{"formula": "Sr2HfNbO6", "sg": "P4/mmm", "xc": "GGA-PBEsol", "atomic volume [Å³ per atom]": 13}
{"formula": "Ti4PtSi3", "sg": "Pm", "case": "-3% uniaxial strain along [001]", "xc": "SevenNet-l3i5 (machine-learned potential)", "elastic strain energy [meV per atom]": 3.373, "uniaxial stress σ (positive in tension) [GPa]": -2.251}
{"formula": "LaLuSc2O6", "sg": "P-3m1", "case": "+1% biaxial strain in the (0001) plane", "xc": "r²SCAN", "atomic volume [Å³ per atom]": 14}
{"formula": "ordered In0.5Sc0.5N", "sg": "P3m1", "case": "P3m1 order with 38% unlike pairs", "xc": "PET-MAD-S 1.6 (machine-learned potential)", "heat of formation [eV/atom]": -1.0}
{"formula": "GaAl2BN4", "sg": "Cm", "xc": "revPBE", "computed band-gap energy [eV]": 3.1}
{"formula": "h-BN", "sg": "P63/mmc", "case": "-0.75% biaxial strain in the (0001) plane", "xc": "DFT-LDA", "electron effective mass m* [m_0]": 0.50}
{"formula": "PdNi3GeSi", "sg": "Pmma", "case": "at 1.5 GPa", "xc": "r²SCAN", "DOS within ~0.4 eV of E_F [states/eV per atom]": 0.527}
{"formula": "Na2IrO3", "sg": "C2/m", "case": "-1.2% uniaxial strain along [010]", "xc": "SevenNet-0 (machine-learned potential)", "atomic volume [Å³ per atom]": 12}